{"compound": "[Au(C₂H₄NO₂)(OH)(H₂O)]⁺ in aqueous solution", "system": "square planar, singlet, ligand bound by 1 amine N and 1 carboxyl O; ligand, in any protonation state: glycinate", "method": "ωB97M-V/SMD//B3LYP-D4 with no outer waters", "Wiberg bond order from Au to the ligand's amine N": 0.51, "Wiberg bond order from Au to the ligand's carboxyl O": 0.36, "Wiberg bond order from Au to hydroxide": 0.53, "Wiberg bond order from Au to water": 0.29}